Calculated properties

orthorhombic Cd3HgSe2Te2 (Pmm2) / Stillinger-Weber (force field) / frequency of the lowest Γ-point optical mode (negative values denote imaginary frequencies): 47.46 cm^-1
monoclinic ordered CuCl0.25I0.75 (Cm), at 0.5 GPa / GFN1-xTB (tight binding) / volume per atom: 27.2 A^3/atom
WReS4, free-standing 2D crystal, +1% uniaxial strain along a shortest lattice vector / r²SCAN / DOS near EF (about ±0.2 eV): 0.477 states/eV per atom / strain energy: -0.439 meV per atom / uniaxial membrane stress (negative in compression): 0.346 N/m
alpha-BiB3O6 (C2), +0.75% biaxial strain in the (100) plane / HSE / calculated smallest valence-to-conduction band gap at the same k-point: 5.577 eV